amorphous mixed oxide of indium, gallium and zinc in the atomic proportions 2:1:2, O atom (of those within 4 Å) whose 1s level changes most at an O vacancy holding one H (charge +1) / HSE06 on r2SCAN geometries (remark: such values missed their lab check; a learned potential made the glass; some sites include a lasting rearrangement of the glass) / mean magnitude of the ¹⁷O quadrupolar coupling constant C_Q over 12 sites 3.23 MHz / minimum magnitude of the ¹⁷O quadrupolar coupling constant C_Q over 12 sites 1.59 MHz / maximum magnitude of the ¹⁷O quadrupolar coupling constant C_Q over 12 sites 6.26 MHz / standard deviation (1σ) of the magnitude of the ¹⁷O quadrupolar coupling constant C_Q over 12 sites 1.34 MHz
a-InGaZnO4 (low density, 5.53 g/cc), O atom (of those within 4 Å) whose 1s level changes most at interstitial H (charge -1) / r2SCAN (remark: such values missed their lab check; a learned potential made the glass; some sites include a lasting rearrangement of the glass; most sites probably have a lower form) / mean magnitude of the ¹⁷O quadrupolar coupling constant C_Q over 31 sites 3.58 MHz / minimum magnitude of the ¹⁷O quadrupolar coupling constant C_Q over 31 sites 0.56 MHz / maximum magnitude of the ¹⁷O quadrupolar coupling constant C_Q over 31 sites 5.94 MHz / standard deviation (1σ) of the magnitude of the ¹⁷O quadrupolar coupling constant C_Q over 31 sites 1.35 MHz / average magnitude of C_Q = e²qQ/h for ¹⁷O over the 3 sites with a bonding environment of 1 Ga and 2 Zn 4.62 MHz / average magnitude of C_Q = e²qQ/h for ¹⁷O over the 4 sites with a bonding environment of 2 In and 1 Ga 4.91 MHz